Simulation summary

Q: What does DFT-r2SCAN give for the (100) facet of NiCoHfSi2 (I-4m2) (3.7 Å thick film) (remark: doubtful: the cells may differ in a second way, such as a distortion that only some of them made, so their differences needn't come from the stated change)?
A: The density of states within about 0.2 eV of the Fermi energy is 0.539 states/eV per atom.

Task: estimate the DFT-r2SCAN result for the (11-20) surface of HgGeSb2 (R3m) (4.5 Å film) (remark: doubtful: it includes the strain energy of another functional's geometry).
Answer: specific surface energy 0.25 J m-2

Q: What does HSE06@PBE give for N substituting for O (next to 1 Hf and 1 Zr) in HfZr3O8 (I-42m) (1 in 16)?
A: The computed maximum gap around the Fermi energy is 3.103 eV, the computed HOMO-LUMO gap is 1.606 eV and the maximum site-projected spin moment is 0.231 μB.

Q: What does DFT-PBEsol give for Zr5CN4 (R-3m)?
A: The lattice parameter a is 3.239 angstrom and the c-axis length is 39.64 angstrom.

Task: estimate the DFT-PBE result for Pb substituting for Al (4-fold site) in CsAl3 (F222) (1 in 18).
Answer: ΔE_sub 0.15 eV

Task: estimate the DFT-PBEsol result for a 2D sheet of GaIn5Te4Se2.
Answer: electron affinity 3.99 eV

Task: estimate the DFT-PBE result for the (010) facet of HgCd2SeTe2 (Imm2) (4.6 Å thick film).
Answer: average nearest-neighbor distance 2.710 angstrom, film thickness measured between the outermost atomic centers 3.147 angstrom and shortest interatomic distance 2.615 angstrom

Q: What does DFT (LDA) give for Li4Zn4AsP3 (P-43m)?
A: The ΔEf is -0.55 eV atom⁻¹.

Q: What does DFT-PBEsol give for the (100) surface of GeSc2Se2Te2 (Imm2) (11.2 Å film)?
A: The specific surface energy is 0.25 J m-2.

Task: estimate the DFT-PBEsol result for W replacing Mo in MoNbN2 (P-6m2) (substituted fraction x = 1/9).
Answer: density of states within about 0.4 eV of the Fermi energy 0.537 states/eV per atom

Task: estimate the DFT-PBE result for C replacing N (site 1 of 3) in In2Sc3N5 (R-3m) (20% C substitution) (remark: doubtful: the moment doesn't fit the electron count, so bands are partly filled on this k-mesh).
Answer: computed HOMO-LUMO gap 0.000 eV

Q: What does DFT-r2SCAN give for the (0001) surface of CoNi2 (P-3m1) (6.0 Å film)?
A: The work function is 4.70 eV.